DFT results

r²SCAN run on Au7GaSn2Sb2 (No. 139) finished: unit-cell edge length a = 4.101 Å, lattice constant c = 32.39 Å
r²SCAN run on MgCoZn11 (No. 2), In replacing Zn (next to 1 Co, 2 Mg and 9 Zn), 1 in 22 finished: unit-cell edge length a = 5.079 Å, b-axis length = 6.564 Å, lattice constant c = 6.816 Å, average bond length at the dopant site (12 nearest neighbors) = 2.858 Å, volumetric strain based on volume per atom = 2.879 %
HSE06 run on BaN3Cl (No. 11) finished: unit-cell edge length a = 4.531 Å, b-axis length = 5.605 Å, lattice constant c = 7.914 Å
r²SCAN+D3(BJ) run on Hf2TaSnS8 (No. 156), La replacing Hf (site 2 of 2), 1 in 8 finished: unit-cell edge length a = 3.611 Å, lattice constant c = 23.45 Å, average bond length at the dopant site (6 nearest neighbors) = 2.744 Å, volumetric strain based on volume per atom = 1.606 %
r²SCAN+D3(BJ) run on ZrSnPt3Se10 (P3m1) finished: unit-cell edge length a = 3.755 Å, lattice constant c = 28.02 Å
r²SCAN run on MgNi4P2 (No. 136), Cd replacing Mg, 1 in 4 finished: unit-cell edge length a = 7.005 Å, lattice constant c = 3.464 Å, average bond length at the dopant site (14 nearest neighbors) = 2.864 Å, volumetric strain based on volume per atom = 0.967 %
r²SCAN+rVV10 run on GeSb4Se4 (No. 164) finished: unit-cell edge length a = 4.075 Å, lattice constant c = 16.97 Å
PBEsol run on SmCoSb2 (No. 129) finished: unit-cell edge length a = 4.279 Å, lattice constant c = 9.768 Å, volumetric mass density = 8.409 g/cm³, average nearest-neighbor distance = 2.812 Å, smallest interatomic separation = 2.512 Å
r²SCAN run on Cd3SSeTe (No. 9), Br replacing Te, 1 in 6 finished: unit-cell edge length a = 13.14 Å, b-axis length = 7.599 Å, lattice constant c = 8.373 Å, average bond length at the dopant site (4 nearest neighbors) = 2.927 Å, volumetric strain based on volume per atom = 0.747 %
r²SCAN run on Cu3AsS4 (No. 215), Mn replacing Cu, 1 in 12 finished: unit-cell edge length a = 5.291 Å, average bond length at the dopant site (4 nearest neighbors) = 2.374 Å, volumetric strain based on volume per atom = 1.829 %
r²SCAN run on Ta3TiC2Sn2 (No. 156) finished: unit-cell edge length a = 3.239 Å, lattice constant c = 13.64 Å
r²SCAN run on MgInAl (No. 129) finished: unit-cell edge length a = 3.094 Å, lattice constant c = 13.11 Å
PBEsol run on BaMg2AgGa (No. 107) finished: unit-cell edge length a = 4.659 Å, lattice constant c = 11.72 Å, volumetric mass density = 4.745 g/cm³, average nearest-neighbor distance = 2.886 Å, smallest interatomic separation = 2.640 Å
r²SCAN run on Ti2CrPt2CuAl2 (No. 115) finished: unit-cell edge length a = 4.286 Å, lattice constant c = 6.138 Å
PBEsol run on tetragonal BaWO4, Gd replacing Ba, 1 in 4 finished: unit-cell edge length a = 5.510 Å, lattice constant c = 12.08 Å, average bond length at the dopant site (8 nearest neighbors) = 2.485 Å, volumetric strain based on volume per atom = -7.008 %
HSE06 run on B3Si (No. 74), Br replacing B (site 4 of 4), 1 in 48 finished: unit-cell edge length a = 8.509 Å, b-axis length = 12.50 Å, lattice constant c = 6.275 Å, average bond length at the dopant site (6 nearest neighbors) = 2.368 Å, volumetric strain based on volume per atom = 3.056 %